Computed values

compound  system  theory  remark  result
amorphous InGaZnO4  O atom (bonded to 2 In and 1 Ga; 3.16 Å from the defect) at an O vacancy (charge +2; the missing O was bonded to 2 In, 1 Ga and 1 Zn; nearest metals In at 2.3 Å, In at 2.3 Å, Zn at 2.5 Å, Ga at 2.9 Å and Ga at 3.2 Å)  r2SCAN meta-GGA  not checked against measurements; a learned potential made the glass; without the cell's charged background, about 0.2 eV higher per unit of positive charge; with the core hole its sign may differ  initial-state O 1s core-level binding energy shift relative to the O average in the defect-free film 0.01 eV; initial-state O 1s core-level binding energy shift relative to the same atom in the defect-free structure 0.17 eV
SiH2Cl adsorbate on Mo(111)  -  rev-vdW-DF2  -  minimum adsorbate–surface Si–Mo distance 2.46 angstrom; minimum adsorbate–surface H–Mo distance 1.95 angstrom; minimum adsorbate–surface Cl–Mo distance 2.49 angstrom; Si–H bond length in the adsorbate 1.63 angstrom; Si–Cl bond length in the adsorbate 2.41 angstrom